DFT results

Ce2S2Te in P-3m1 by SevenNet-0 (machine-learned potential) → formation enthalpy -1.85 eV atom⁻¹
NbZr2TiO8 in I-4 by DFT-PBE (remark: doubtful: it includes the strain energy of another functional's geometry) → formation enthalpy -3.04 eV atom⁻¹
C14 Mg2Ca by DFT-r2SCAN → formation enthalpy -0.12 eV atom⁻¹; vs experiment: formation enthalpy -39.3 kJ/mol
SnSi3O8 in Pmm2 by DFT-PBEsol (remark: doubtful: it includes the strain energy of another functional's geometry) → formation enthalpy -2.42 eV atom⁻¹